DFT results

formula  symmetry  case  functional  remark  result
monoclinic ZrO2  P21/c  Se on O's site, on the 4e site with 3 Zr + 1 O neighbours at a mean 2.21 Å  r2SCAN with HSE06 band edges  a further charge may be stable; a charge may not be stable  lower limit of the stable charge states -2 e
wurtzite-type AlN with calcium substituted on 16.7% and vanadium on 8.33% of the cation sites  -  fully relaxed, single Al₃₆Ca₈V₄N₄₈ SQS  GGA-PBEsol  not checked against measurements  cell parameter a 3.225 Å; unit-cell edge c 5.093 Å
gas-phase reaction SnH3(SiMe3) → SnH2 + SiHMe3  -  -  CCSD(T)//PBE0-D3(BJ)  not checked against measurements  HTS − H_reactants at 298 K, single step 121.1 kJ mol⁻¹
alpha-Ge  -  Hᵢ center, total magnetization (μB): 1 for q = 0, 0 for q = -1, metastable minimum for q = 0  HSE  one charge is never the lowest (negative U); from an extrapolated curve; such barriers missed their lab check, and real ones can be far lower  Eb,n (classical, CC diagram, q = 0 before capture) 0.63 eV; electron capture barrier from Marcus theory (initial charge state 0) 0.84 eV; classical activation energy for hole capture at charge -1, from the CC diagram 0.00 eV; hole capture barrier from Marcus theory (initial charge state -1) 0.00 eV
one tin atom on an unsupported, defect-free monolayer of GaSe  -  -  rev-vdW-DF2 on r2SCAN+rVV10 geometries  the same calculation in r2SCAN+rVV10 missed its lab check; may not be converged  energy at the penetration transition state, referenced to the free atom 0.51 eV
sinoite (Si₂ON₂)  -  Be_Si center  r2SCAN with HSE06 band edges + a polaron self-interaction correction  an unsure finite-size correction; a charge may not be stable; the host's gap may be too narrow; the carriers probably lie mostly on the host's atoms  transition level ε(-1/-2) measured from the VBM 2.65 eV; transition level ε(-1/-2) measured down from the CBM 3.97 eV
Al  Fm-3m  O-O pair (interstitial O), 108-site supercell, 2.68 Å apart, sharing 1 host neighbour, each O beside 4 Al  RPBE on rescaled r2SCAN geometries  not checked against measurements; takes r2SCAN's k-mesh correction, which is too large for this functional  E_bind (> 0 attractive, < 0 repulsive) 0.282 eV
adlayer of TiCp on Si-terminated C54-TiSi2(111)  -  cell cross-section 1.36 nm^2  r2SCAN+rVV10//rev-vdW-DF2  not checked against measurements; lies above a mixture of thinner and denser layers in rev-vdW-DF2  average formation energy per adsorbate at a coverage of 3.7 nm⁻², relative to bulk Ti and gas-phase CH₄ and H₂ 4.32 eV
the reaction CH3OH* → CH3O* + H* on Ru(10-15)  -  -  harmonic transition-state theory on r2SCAN+rVV10//rev-vdW-DF2  the same calculation in rev-vdW-DF2 missed its lab check on barriers  log₁₀ of the forward rate constant kf (s⁻¹) at 200 °C 10.1; log₁₀ of the forward rate constant kf (s⁻¹) at 300 °C 10.6; log₁₀ of the forward rate constant kf (s⁻¹) at 400 °C 10.9; log10 of the reverse rate constant in s⁻¹ at 300 °C, per site at unit coverages 2.0; log10 of the reactive sticking probability at 300 °C 0.0
bimolecular gas-phase exchange SiH₂Cl₂ + SiH₃N(CH₃)₂ → SiHCl₂N(CH₃)₂ + SiH₄  -  -  ωB97X-D3(BJ)  -  entropy change from separated reactants to the transition state on the singlet potential energy surface at 298 K and 1 bar -195.9 J/(mol K); vibrational zero-point component of Δ‡H on the singlet PES referenced to the separated reactants 7.7 kJ mol⁻¹
gaseous CF3CHFCHF2  -  name: 1,1,1,2,3,3-hexafluoropropane  ωB97M-V//ωB97X-D3(BJ)  -  adiabatic ionisation energy 11.74 eV
SiH₄(ads) → SiH₃(ads) + H(ads) on Mo(110) at a Br precoverage of 3.6 nm⁻²  -  cell cross-section 1.12 nm^2  harmonic transition-state theory on RPBE//rev-vdW-DF2  an adsorbed state may be short-lived; it may split as it lands  log₁₀ of the forward rate constant kf (s⁻¹) at 200 °C 12.3; log₁₀ of the forward rate constant kf (s⁻¹) at 300 °C 12.4; log₁₀ of the forward rate constant kf (s⁻¹) at 400 °C 12.4
H₃PO₄-assisted water attack on BF₂–OSi(OH)₃ with B–O bond rupture in the aqueous phase (molecular model of borosilicate glass)  -  3 additional explicit water molecules, 1 M etchant, associative mechanism  ωB97M-V/SMD//B3LYP-D4  this method missed its lab check; no saddle was found, so a constrained structure stands in for it; in ωB97M-V/SMD it lies below a neighboring minimum, so is no barrier from that side  Gibbs energy of activation Δ‡G for TS1 measured from the isolated reactants (formation of the B-O bond, 25 °C) 12.7 kJ mol⁻¹
two-atom system of uncharged F and Au in free space  -  pair energy minus the sum of the isolated-atom energies, lowest state found  scalar-relativistic CCSD(T)  not checked against measurements  V(r = 1.2 Å) 24.19 eV; V(r = 1.3 Å) 12.65 eV; V(r = 1.4 Å) 5.669 eV; V(r = 1.5 Å) 1.551 eV; V(r = 1.6 Å) -0.804 eV; V(r = 1.8 Å) -2.701 eV
single V atom on S-deficient freestanding monolayer 1H-MoS₂, one S atom removed from the top surface  -  adsorbed from above  r2SCAN+rVV10  this method missed its lab check  out-of-plane position relative to the sheet center plane 1.92 Å
ZrN  Fm-3m, cubic  vacancy-mediated migration of silicon, occupying the Zr lattice site, associated with a missing Zr atom  RPBE on r2SCAN geometries  not checked against measurements; activation energies built on it missed their lab check  barrier to long-range 3D migration 3.70 eV; E_saddle,max (solute hops) − E_min (solute–vacancy pair) 1.13 eV